Simulation summary

Within HSEsol+SOC, W2TiMoSe8 (tungsten titanium molybdenum selenide) in Pmm2 (shear strain of +2.25% between the [010] and [100] directions) is found to have a density of states within about 0.4 eV of the Fermi level of 0.199 states/eV per atom.
Al2AgS3I in Cm was studied in PET-MAD-S 1.6 (machine-learned potential) (remark: without LO-TO splitting), where its top optical phonon equals 457 cm⁻¹.
Within DFT-r2SCAN, Mg2Zn3O5 (magnesium zinc oxide) in I4/mmm ((001)-plane biaxial strain: +3%) is found to have a strain normal to the (001) plane of -2.598 %.
Within DFT-PBEsol, Mg4RhCu intermetallic in I422 (shear strain of +6.75% between the [110] and [001] directions) (remark: without LO-TO splitting) is found to have a top optical phonon of 306 cm⁻¹.
In2B2PAs3 in Cm was studied in DFT-PBEsol, where its volume equals 19.3 Å³ per atom.
Zn2STe in P-4m2 (under uniaxial strain of +1.6% in the [001] direction, other dimensions fixed) was studied in DD-PBE0, where its theoretical band gap equals 1.71 eV. As measured, unstrained ZnS0.5Te0.5 (alloy) has a band gap of 2.36 eV.
CaMgPH in R-3m (+2% biaxial strain in the (11-20) plane, other dimensions held) was studied in MACE-MPA-0 (machine-learned potential), where its energy relative to the unstrained cell equals 4.792 meV/atom and its mean in-plane stress, positive in tension equals 1.968 GPa.
Within DFT-PBEsol, LiGaO2 (lithium gallium oxide) in I-42d is found to have an energy of formation of -2.06 eV per atom.